crystal, symmetry, functional, result
Mg₈Pt₂In, "C2/m, no. 12", r2SCAN meta-GGA, second-order elastic constant C44 13.9 GPa; second-order elastic constant C55 21.3 GPa; second-order elastic constant C66 3.8 GPa; second-order elastic constant C15 -10.7 GPa; second-order elastic constant C25 2.0 GPa; second-order elastic constant C35 -3.5 GPa
Y₈Sn₅P, "I4̄, no. 82", r2SCAN meta-GGA, average Bader volume of Y 18.0 Å^3; average Bader volume of Sn 41.8 Å^3; average Bader volume of P 34.0 Å^3